Calculated properties

crystal; space group; method; result
BiAg2O3; Pnn2; DFT (r2SCAN); "elastic modulus c11 138 GPa; elastic modulus c12 106 GPa; elastic modulus c13 86.4 GPa; elastic modulus c22 180 GPa; elastic modulus c23 98.7 GPa; elastic modulus c33 116 GPa"
KGeON; Pca21; DFT (r2SCAN); "elastic modulus c11 151 GPa; elastic modulus c12 56.6 GPa; elastic modulus c13 38.2 GPa; elastic modulus c22 116 GPa; elastic modulus c23 46.0 GPa; elastic modulus c33 207 GPa"
WBiSbO6; C2; DFT (r2SCAN); "elastic modulus c44 22.1 GPa; elastic modulus c55 53.0 GPa; elastic modulus c66 48.3 GPa; elastic modulus c15 0.3 GPa; elastic modulus c25 -3.9 GPa; elastic modulus c35 -4.5 GPa"
Zn2HgSe3; Cc; r²SCAN+rVV10 and r²SCAN; "elastic modulus c11 100 GPa; elastic modulus c12 48.5 GPa; elastic modulus c13 40.6 GPa; elastic modulus c22 101 GPa; elastic modulus c23 40.5 GPa; elastic modulus c33 105 GPa"
Zr3O3N2; Cmc21; DFT (r2SCAN); "elastic modulus c11 290 GPa; elastic modulus c12 150 GPa; elastic modulus c13 120 GPa; elastic modulus c22 330 GPa; elastic modulus c23 103 GPa; elastic modulus c33 294 GPa"
Ir2SrP2; P3221; DFT (r2SCAN); "elastic modulus c11 202 GPa; elastic modulus c12 117 GPa; elastic modulus c13 98.6 GPa; elastic modulus c33 255 GPa; elastic modulus c44 75.3 GPa; elastic modulus c14 10.0 GPa"
Cu3PSe2S2; Pmn21; DFT (r2SCAN); "elastic modulus c44 30.1 GPa; elastic modulus c55 28.9 GPa; elastic modulus c66 32.0 GPa"
Sr2GeSe2S2; Ama2; r²SCAN+rVV10 and r²SCAN; "elastic modulus c44 21.8 GPa; elastic modulus c55 24.5 GPa; elastic modulus c66 21.3 GPa"
FeSr3SbO7; I4mm; r²SCAN+U and HSE06; "elastic modulus c11 259 GPa; elastic modulus c12 70.2 GPa; elastic modulus c13 75.1 GPa; elastic modulus c33 151 GPa; elastic modulus c44 62.1 GPa; elastic modulus c66 83.3 GPa"
ZnMgSe2; P3m1; r²SCAN+rVV10 and r²SCAN; "elastic modulus c11 87.9 GPa; elastic modulus c12 45.8 GPa; elastic modulus c13 37.9 GPa; elastic modulus c33 103 GPa; elastic modulus c44 17.0 GPa; elastic modulus c14 -0.6 GPa"
BiRhHf; F-43m; DFT (r2SCAN); "elastic modulus c11 216 GPa; elastic modulus c12 101 GPa; elastic modulus c44 56.4 GPa"
GeSi7O16; P3121; DFT (r2SCAN); "elastic modulus c11 81.4 GPa; elastic modulus c12 14.6 GPa; elastic modulus c13 16.5 GPa; elastic modulus c33 108 GPa; elastic modulus c44 56.4 GPa; elastic modulus c14 15.0 GPa"
Fe2OF3; Amm2; r²SCAN+U and HSE06; "elastic modulus c44 22.2 GPa; elastic modulus c55 32.4 GPa; elastic modulus c66 59.7 GPa"
InMnTeO6; Pc; r²SCAN+U and HSE06; "elastic modulus c44 83.0 GPa; elastic modulus c55 82.8 GPa; elastic modulus c66 123 GPa; elastic modulus c15 3.3 GPa; elastic modulus c25 2.8 GPa; elastic modulus c35 -13.2 GPa"
Ag2CdSnSeS3; Cm; r²SCAN+rVV10 and r²SCAN; "elastic modulus c11 84.7 GPa; elastic modulus c12 38.4 GPa; elastic modulus c13 53.9 GPa; elastic modulus c22 78.2 GPa; elastic modulus c23 50.6 GPa; elastic modulus c33 71.1 GPa"
TaSrO2N; Cc; DFT (r2SCAN); elastic modulus c46 43.2 GPa
AlPO4; I-4; DFT (r2SCAN); elastic modulus c16 -3.1 GPa
MgSrH4; Cmc21; DFT (r2SCAN); "elastic modulus c11 98.6 GPa; elastic modulus c12 18.7 GPa; elastic modulus c13 39.4 GPa; elastic modulus c22 63.5 GPa; elastic modulus c23 20.0 GPa; elastic modulus c33 60.7 GPa"
Sc4O4S3; Amm2; DFT (r2SCAN); "elastic modulus c11 242 GPa; elastic modulus c12 73.5 GPa; elastic modulus c13 52.1 GPa; elastic modulus c22 251 GPa; elastic modulus c23 63.9 GPa; elastic modulus c33 197 GPa"
CdCu2SiTe2S2; C2; DFT (r2SCAN); elastic modulus c46 1.2 GPa
TaFeRuGa; F-43m; DFT (r2SCAN); "elastic modulus c11 414 GPa; elastic modulus c12 169 GPa; elastic modulus c44 141 GPa"
ZnNa2GeO4; Pc; DFT (r2SCAN); elastic modulus c46 -0.9 GPa
ScYBa2S5; Cmc21; r²SCAN+rVV10 and r²SCAN; "elastic modulus c11 93.7 GPa; elastic modulus c12 36.6 GPa; elastic modulus c13 38.4 GPa; elastic modulus c22 122 GPa; elastic modulus c23 34.7 GPa; elastic modulus c33 63.2 GPa"
HfLa2CaO6; R3; DFT (r2SCAN); "elastic modulus c11 245 GPa; elastic modulus c12 118 GPa; elastic modulus c13 66.3 GPa; elastic modulus c33 127 GPa; elastic modulus c44 59.0 GPa; elastic modulus c14 1.8 GPa"